Relaxed structures from a DFT study of Pt on Si's site next to interstitial Na in Si (Fd-3m)

They can include metastable forms, forms that only their symmetry keeps from distorting, and reference structures, such as a clean host or a free molecule. Many lattices were held, and may come from another functional. Learned potentials proposed many of the starting structures, and made any amorphous part.

A supercell with the defect (1 Na, 1 Pt and 215 Si atoms, net moment 1 μB), relaxed in HSE06:
217
Lattice="16.3327 0 0 0 0 16.3327 0 -16.3327 0" pbc="T T T"
Si 11.53 -15.708 0.647
Si 6.093 -4.687 0.648
Si 6.181 -15.733 0.694
Si 0.683 -15.644 0.683
Si 8.849 -12.953 0.679
Si 3.421 -12.949 0.683
Si 14.285 -12.934 0.676
Si 0.682 -10.211 0.681
Si 6.127 -10.215 0.683
Si 11.566 -10.213 0.68
Si 3.4 -7.48 0.681
Si 8.841 -7.498 0.683
Si 14.287 -7.474 0.687
Si 0.678 -4.764 0.681
Na 8.831 -4.67 0.699
Si 11.584 -4.678 0.727
Si 3.396 -2.036 0.678
Pt 8.901 -2.001 0.672
Si 14.295 -2.033 0.684
Si 4.795 -14.33 2.029
Si 10.199 -14.336 2.03
Si 15.65 -14.286 2.041
Si 2.048 -11.581 2.037
Si 7.49 -11.583 2.037
Si 12.923 -11.579 2.041
Si 4.747 -8.862 2.035
Si 10.209 -8.85 2.045
Si 15.648 -8.85 2.042
Si 2.032 -6.13 2.044
Si 15.652 -3.402 2.042
Si 2.039 -0.678 2.041
Si 12.927 -0.675 2.04
Si 7.4 -6.157 2.12
Si 12.926 -6.103 2.051
Si 4.741 -3.391 2.059
Si 7.505 -0.805 2.093
Si 10.252 -3.187 2.225
Si 3.409 -15.657 3.4
Si 8.845 -15.701 3.405
Si 14.289 -15.648 3.395
Si 6.133 -12.951 3.395
Si 11.557 -12.955 3.387
Si 0.683 -12.932 3.399
Si 3.398 -10.222 3.403
Si 8.845 -10.217 3.399
Si 14.287 -10.213 3.4
Si 0.678 -7.496 3.405
Si 11.565 -7.477 3.402
Si 3.388 -4.769 3.404
Si 14.303 -4.762 3.414
Si 0.679 -2.04 3.402
Si 6.069 -7.529 3.453
Si 8.861 -4.742 3.485
Si 6.093 -2.06 3.457
Si 11.684 -1.996 3.543
Si 2.046 -14.292 4.759
Si 7.494 -14.306 4.76
Si 12.929 -14.292 4.762
Si 4.767 -11.585 4.753
Si 10.209 -11.58 4.754
Si 15.655 -11.57 4.76
Si 2.042 -8.854 4.763
Si 7.49 -8.864 4.775
Si 12.928 -8.845 4.758
Si 4.741 -6.119 4.787
Si 10.215 -6.14 4.795
Si 15.658 -6.131 4.766
Si 2.036 -3.403 4.765
Si 7.466 -3.405 4.815
Si 12.994 -3.417 4.834
Si 4.743 -0.676 4.791
Si 10.221 -0.663 4.81
Si 15.651 -0.678 4.759
Si 0.681 -15.651 6.117
Si 6.125 -15.649 6.129
Si 3.403 -12.931 6.122
Si 8.848 -12.932 6.121
Si 14.293 -12.931 6.12
Si 0.68 -10.211 6.125
Si 6.12 -10.222 6.121
Si 11.567 -10.212 6.115
Si 3.393 -7.495 6.134
Si 8.845 -7.499 6.141
Si 14.29 -7.487 6.124
Si 0.681 -4.766 6.126
Si 11.578 -4.768 6.145
Si 3.389 -2.047 6.137
Si 8.849 -2.038 6.148
Si 11.578 -15.633 6.152
Si 6.112 -4.776 6.158
Si 14.329 -2.035 6.161
Si 4.762 -14.287 7.485
Si 10.212 -14.273 7.496
Si 15.656 -14.29 7.481
Si 2.043 -11.571 7.486
Si 7.485 -11.57 7.481
Si 12.936 -11.563 7.478
Si 4.765 -8.856 7.483
Si 10.21 -8.859 7.488
Si 15.652 -8.847 7.486
Si 2.037 -6.127 7.488
Si 7.484 -6.138 7.501
Si 12.935 -6.132 7.496
Si 4.75 -3.405 7.502
Si 10.211 -3.406 7.497
Si 15.671 -3.405 7.502
Si 2.035 -0.677 7.485
Si 7.485 -0.672 7.497
Si 12.94 -0.676 7.496
Si 3.397 -15.647 8.84
Si 8.85 -15.638 8.848
Si 14.3 -15.646 8.848
Si 0.682 -12.931 8.847
Si 6.121 -12.92 8.84
Si 11.576 -12.913 8.847
Si 3.402 -10.21 8.847
Si 8.844 -10.208 8.845
Si 14.293 -10.208 8.848
Si 0.679 -7.487 8.849
Si 11.572 -7.497 8.846
Si 14.297 -4.765 8.847
Si 0.685 -2.039 8.846
Si 6.121 -2.039 8.849
Si 11.575 -2.039 8.847
Si 6.121 -7.5 8.853
Si 3.392 -4.77 8.857
Si 8.848 -4.77 8.85
Si 2.044 -14.288 10.209
Si 7.485 -14.271 10.195
Si 12.938 -14.28 10.2
Si 4.764 -11.566 10.21
Si 10.212 -11.556 10.203
Si 15.654 -11.57 10.208
Si 7.486 -8.853 10.214
Si 2.042 -8.848 10.209
Si 12.932 -8.849 10.211
Si 4.761 -6.133 10.206
Si 10.212 -6.133 10.202
Si 15.654 -6.124 10.209
Si 2.024 -3.404 10.202
Si 7.484 -3.404 10.202
Si 12.939 -3.401 10.201
Si 4.754 -0.675 10.198
Si 10.212 -0.673 10.198
Si 15.667 -0.674 10.201
Si 6.116 -15.629 11.539
Si 11.574 -4.767 11.549
Si 3.372 -2.035 11.539
Si 8.844 -2.032 11.549
Si 14.311 -2.039 11.55
Si 0.684 -15.646 11.571
Si 11.574 -15.64 11.553
Si 3.404 -12.927 11.571
Si 8.846 -12.91 11.554
Si 14.293 -12.926 11.572
Si 0.68 -10.208 11.569
Si 6.125 -10.211 11.577
Si 11.572 -10.208 11.572
Si 3.402 -7.489 11.575
Si 8.847 -7.482 11.567
Si 14.298 -7.487 11.566
Si 0.674 -4.762 11.576
Si 6.118 -4.764 11.556
Si 4.764 -14.29 12.929
Si 10.212 -14.268 12.9
Si 15.656 -14.285 12.932
Si 2.043 -11.565 12.93
Si 7.484 -11.575 12.939
Si 12.932 -11.567 12.936
Si 10.202 -8.852 12.925
Si 4.766 -8.846 12.937
Si 15.652 -8.848 12.932
Si 2.036 -6.127 12.932
Si 7.481 -6.116 12.922
Si 12.944 -6.113 12.915
Si 4.709 -3.412 12.871
Si 10.225 -3.388 12.892
Si 15.649 -3.397 12.935
Si 2.04 -0.677 12.931
Si 7.475 -0.652 12.882
Si 12.963 -0.661 12.89
Si 8.857 -15.648 14.242
Si 8.828 -4.701 14.244
Si 6.018 -1.984 14.162
Si 11.607 -2.032 14.227
Si 3.396 -15.642 14.293
Si 14.295 -15.646 14.29
Si 6.134 -12.951 14.303
Si 0.682 -12.923 14.291
Si 11.569 -12.932 14.289
Si 3.406 -10.211 14.295
Si 8.848 -10.212 14.295
Si 14.294 -10.208 14.294
Si 0.678 -7.488 14.293
Si 6.126 -7.475 14.293
Si 11.611 -7.513 14.253
Si 3.393 -4.76 14.285
Si 14.289 -4.759 14.298
Si 0.681 -2.037 14.294
Si 7.429 -3.143 15.533
Si 10.199 -0.726 15.542
Si 7.48 -8.85 15.648
Si 4.76 -6.111 15.648
Si 10.278 -6.139 15.589
Si 12.933 -3.375 15.642
Si 4.753 -0.67 15.647
Si 2.04 -14.284 15.651
Si 7.499 -14.33 15.653
Si 12.916 -14.305 15.654
Si 4.769 -11.58 15.652
Si 10.206 -11.579 15.655
Si 15.651 -11.57 15.652
Si 12.939 -8.852 15.663
Si 2.042 -8.848 15.653
Si 15.651 -6.124 15.653
Si 2.038 -3.402 15.654
Si 15.656 -0.672 15.655

A supercell with the defect (1 Na, 1 Pt and 215 Si atoms, net moment 3 μB), relaxed in HSE06:
217
Lattice="16.3327 0 0 0 0 16.3327 0 -16.3327 0" pbc="T T T"
Si 0.687 -15.652 0.68
Si 6.119 -15.652 0.682
Si 3.406 -12.925 0.68
Si 8.821 -12.905 0.674
Si 14.302 -12.916 0.693
Si 0.684 -10.205 0.683
Si 6.12 -10.205 0.679
Si 11.568 -10.203 0.682
Si 3.413 -7.497 0.68
Si 8.84 -7.492 0.68
Si 14.292 -7.484 0.682
Si 0.704 -4.786 0.682
Si 6.121 -4.769 0.683
Si 11.566 -4.773 0.677
Si 8.831 -2.054 0.694
Si 3.401 -2.044 0.683
Si 11.489 -15.573 0.787
Pt 14.377 -2.139 0.778
Si 4.761 -14.289 2.043
Si 15.653 -14.299 2.043
Si 2.042 -11.57 2.042
Si 7.473 -11.555 2.047
Si 12.93 -11.559 2.045
Si 4.768 -8.851 2.045
Si 10.208 -8.843 2.043
Si 15.653 -8.845 2.042
Si 2.061 -6.143 2.045
Si 7.487 -6.125 2.042
Si 12.933 -6.122 2.042
Si 4.763 -3.404 2.042
Si 10.218 -3.403 2.042
Si 2.042 -0.682 2.044
Si 7.476 -0.68 2.046
Si 10.139 -14.223 2.104
Si 15.731 -3.475 2.113
Si 12.956 -0.705 2.077
Si 3.402 -15.654 3.404
Si 8.826 -15.659 3.426
Si 14.289 -15.647 3.414
Si 0.679 -12.933 3.401
Si 6.12 -12.929 3.405
Si 11.574 -12.909 3.425
Si 3.402 -10.209 3.404
Si 8.846 -10.204 3.404
Si 14.293 -10.204 3.407
Si 0.682 -7.487 3.405
Si 6.126 -7.486 3.403
Si 11.573 -7.484 3.402
Si 3.405 -4.766 3.405
Si 8.85 -4.761 3.401
Si 14.296 -4.782 3.42
Si 0.703 -2.044 3.425
Si 6.121 -2.044 3.408
Si 11.565 -2.038 3.412
Si 2.041 -14.292 4.763
Si 7.474 -14.287 4.775
Si 12.931 -14.284 4.774
Si 4.762 -11.568 4.765
Si 10.204 -11.556 4.775
Si 15.654 -11.569 4.763
Si 2.042 -8.848 4.764
Si 7.486 -8.844 4.765
Si 12.931 -8.844 4.766
Si 4.766 -6.125 4.764
Si 10.21 -6.123 4.762
Si 15.654 -6.141 4.78
Si 2.061 -3.406 4.782
Si 7.487 -3.403 4.763
Si 12.933 -3.403 4.761
Si 4.763 -0.68 4.766
Si 10.202 -0.683 4.774
Si 15.654 -0.682 4.763
Si 0.681 -15.655 6.125
Si 6.119 -15.653 6.13
Si 11.567 -15.651 6.126
Si 3.401 -12.931 6.124
Si 8.845 -12.929 6.127
Si 14.292 -12.923 6.131
Si 0.681 -10.209 6.125
Si 6.124 -10.207 6.125
Si 11.57 -10.202 6.129
Si 3.402 -7.486 6.125
Si 8.848 -7.484 6.123
Si 14.293 -7.496 6.135
Si 0.682 -4.766 6.126
Si 6.125 -4.765 6.124
Si 11.573 -4.763 6.122
Si 3.413 -2.041 6.136
Si 8.84 -2.041 6.131
Si 14.292 -2.043 6.123
Si 4.763 -14.289 7.486
Si 10.207 -14.29 7.486
Si 15.655 -14.29 7.484
Si 2.043 -11.568 7.484
Si 7.485 -11.567 7.487
Si 12.93 -11.563 7.487
Si 4.763 -8.846 7.485
Si 10.206 -8.846 7.485
Si 15.655 -8.849 7.488
Si 2.042 -6.125 7.487
Si 7.486 -6.126 7.483
Si 12.931 -6.127 7.483
Si 4.768 -3.406 7.489
Si 10.208 -3.404 7.482
Si 15.653 -3.403 7.484
Si 2.044 -0.68 7.485
Si 7.481 -0.682 7.487
Si 12.931 -0.681 7.482
Si 3.407 -15.653 8.843
Si 8.842 -15.651 8.843
Si 14.292 -15.652 8.842
Si 0.682 -12.929 8.844
Si 6.124 -12.93 8.847
Si 11.567 -12.926 8.843
Si 3.402 -10.208 8.847
Si 8.846 -10.208 8.847
Si 14.293 -10.204 8.843
Si 0.681 -7.486 8.848
Si 6.124 -7.486 8.846
Si 11.57 -7.49 8.841
Si 3.402 -4.765 8.848
Si 8.846 -4.765 8.842
Si 14.293 -4.768 8.843
Si 0.684 -2.044 8.843
Si 6.12 -2.04 8.844
Si 11.568 -2.043 8.841
Si 2.052 -14.288 10.197
Si 7.485 -14.291 10.208
Si 12.931 -14.287 10.198
Si 4.764 -11.568 10.207
Si 10.207 -11.568 10.207
Si 15.656 -11.556 10.195
Si 2.043 -8.845 10.207
Si 7.485 -8.848 10.206
Si 12.93 -8.848 10.202
Si 4.762 -6.127 10.207
Si 10.204 -6.136 10.195
Si 15.654 -6.125 10.208
Si 2.042 -3.403 10.208
Si 7.473 -3.408 10.194
Si 12.93 -3.406 10.198
Si 4.763 -0.682 10.204
Si 10.205 -0.681 10.198
Si 15.656 -0.68 10.199
Si 14.286 -12.906 11.545
Si 11.574 -4.786 11.548
Si 8.821 -2.035 11.544
Si 0.702 -15.659 11.551
Si 6.119 -15.651 11.565
Si 11.562 -15.645 11.554
Si 3.404 -12.929 11.568
Si 8.846 -12.93 11.569
Si 0.682 -10.206 11.568
Si 6.124 -10.208 11.568
Si 11.567 -10.204 11.565
Si 3.401 -7.486 11.57
Si 8.845 -7.489 11.567
Si 14.292 -7.492 11.562
Si 0.679 -4.763 11.571
Si 6.12 -4.766 11.568
Si 14.303 -2.054 11.555
Si 3.406 -2.042 11.564
Si 4.762 -14.291 12.93
Si 10.208 -14.291 12.93
Si 15.712 -14.225 12.864
Si 2.052 -11.559 12.927
Si 7.485 -11.569 12.93
Si 12.932 -11.559 12.926
Si 4.763 -8.847 12.928
Si 10.207 -8.847 12.929
Si 15.655 -8.845 12.929
Si 2.041 -6.124 12.931
Si 7.474 -6.136 12.926
Si 12.931 -6.136 12.923
Si 10.139 -3.465 12.861
Si 4.761 -3.404 12.928
Si 15.653 -3.404 12.938
Si 2.05 -0.685 12.927
Si 7.475 -0.681 12.926
Si 12.933 -0.683 12.883
Si 14.399 -15.577 14.216
Si 11.489 -2.148 14.212
Si 3.402 -15.652 14.291
Si 8.831 -15.645 14.284
Si 0.702 -12.912 14.298
Si 6.119 -12.927 14.29
Si 11.562 -12.915 14.284
Si 3.407 -10.204 14.292
Si 8.842 -10.204 14.29
Si 14.292 -10.204 14.291
Si 0.681 -7.486 14.294
Si 6.119 -7.492 14.292
Si 11.567 -7.487 14.29
Si 3.402 -4.765 14.293
Si 8.826 -4.787 14.297
Si 14.289 -4.775 14.286
Si 0.687 -2.041 14.291
Si 6.119 -2.044 14.291
Na 12.91 -0.664 15.635
Si 2.049 -14.288 15.656
Si 7.475 -14.288 15.653
Si 12.933 -14.244 15.654
Si 4.763 -11.565 15.653
Si 10.205 -11.559 15.652
Si 15.656 -11.56 15.652
Si 2.044 -8.846 15.651
Si 7.481 -8.848 15.653
Si 12.931 -8.843 15.652
Si 4.763 -6.127 15.651
Si 10.202 -6.136 15.655
Si 15.654 -6.125 15.653
Si 2.042 -3.405 15.653
Si 7.477 -3.407 15.652
Si 12.957 -3.438 15.677
Si 4.76 -0.682 15.653
Si 10.159 -0.684 15.655
Si 15.682 -0.716 15.687
